crystal  symmetry  theory  density of states within about 0.4 eV of the Fermi level [states/eV per atom]
La2Sc3  R-3m  TM  1.430